PBE+D3(BJ) run on rhombohedral GaS in R-3m finished: m_e* = 0.19 m0
PBEsol run on AlIn2GaO6 in R3 finished: m_e* = 0.22 m0
PBE+D3(BJ) run on monoclinic ordered Mg0.5Zn0.5Br2 in C2/m finished: m_e* = 0.34 m0
PBE+D3(BJ) run on rhombohedral InTe in R3m, nanosheet, 1-layer slab (remark: doubtful) finished: m_e* = 0.15 m0
r2SCAN+D3(BJ)-ATM run on Zr8N8Cl6IBr, nanosheet finished: m_e* = 0.36 m0
PBEsol run on monoclinic Cd2In3GaS8 in C2 finished: m_e* = 0.18 m0
PBEsol run on monoclinic Sc2Zn2AlInO8 in Cm finished: m_e* = 0.28 m0
GLLB-SC run on orthorhombic HfZrTi2O8 in Imm2 finished: m_e* = 1.64 m0